* ordered MgSe₀.₂₅Te₀.₇₅ (P3m1, no. 156), (0001) in-plane biaxial strain of -0.5%: DFT-PBE (remark: without LO-TO splitting) ω_max(Γ) 296 cm^-1
* SiVN₂F₂ (Pm, no. 6): PET-OMat-S (machine-learned potential) (remark: without LO-TO splitting) ω_max(Γ) 914 cm^-1